Computed values

When Al5NP3As (space group Imm2) is calculated with HSE06, the me* is 0.33 m_e. When the (100) facet of Ba2MgBi2 intermetallic (space group Cmc21) (t_film = 9.9 Å) is calculated with MS-PBEl, the electron affinity (EA) is 2.74 eV. We ran r2SCAN on the (11-20) facet of Hf2CSb (space group P63/mmc) (t_film = 5.1 Å) and found that its mean nearest-neighbour (NN) spacing is 2.368 angstrom, its film thickness (nucleus to nucleus) is 4.130 angstrom and its shortest interatomic distance d_min is 2.151 angstrom. We ran r2SCAN on a Sr-on-Cs substitution in cesium potassium nickel fluoride (Cs2KNiF6) (space group Fm-3m) (1 in every 8 substituted) (remark: doubtful: the result may have an error that comes from the set-up or the analysis) and found that its doped-site bond distance d_avg, averaged over the 12 nearest neighbours is 2.933 angstrom. We ran HSE06 on titanium tantalum aluminum carbide (Ti6TaAlC4) (space group P-6m2) and found that its mean density of states in a window of roughly ±0.4 eV centred on EF is 0.365 states/eV per atom. When a Ru-on-Zn substitution in kesterite CZGS (1 in every 4 substituted) is calculated with HSE06 (remark: doubtful: the run may have ended in a false, metastable or unconverged electronic or spin state), the calculated maximum gap around the Fermi energy is 0.664 eV and the calculated HOMO-LUMO gap is 0.000 eV. In experiments on undoped Cu2ZnGeS4 (kesterite, I-4), the band gap is 1.85 eV (direct). We ran HSE06 on the (11-20) facet of strontium cobalt copper phosphide (Sr2CoCuP2) (space group P-6m2) (t_film = 5.9 Å) and found that its magnetic moment is 0.33 μB/atom. When the (110) facet of VMoRu intermetallic (space group P4/nmm) (t_film = 8.5 Å) is calculated with HSE06, the mean density of states in a window of roughly ±0.2 eV centred on EF is 0.530 states/eV per atom. When a neutral S vacancy (site 3 of 4) in TaTi2SnS8 (space group C2/m) (24-atom cell) is calculated with r2SCAN, the mean density of states in a window of roughly ±0.4 eV centred on EF is 0.364 states/eV per atom. We ran PBEsol on the (100) facet of cesium copper gold bromide (Cs2CuAuBr6) (space group I4/mmm) (t_film = 3.8 Å) (remark: doubtful: the gap is so narrow that the bands may be crossed or inverted) and found that its calculated electronic band gap is 0.14 eV. When a Se-on-P substitution in aluminium phosphide (space group P42/mnm) (1 in every 32 substituted) is calculated with GAM (remark: doubtful), the ΔE_sub is 0.99 eV. We ran r2SCAN on a Ca-on-Na substitution in sodium scandium bismuth oxide (NaSc2BiO6) (space group R3) (1 in every 4 substituted) and found that its lattice constant a is 5.514 angstrom, its c lattice constant is 14.64 angstrom, its doped-site bond distance d_avg, averaged over the 6 nearest neighbours is 2.378 angstrom and its relative change in volume per atom is 0.888 %.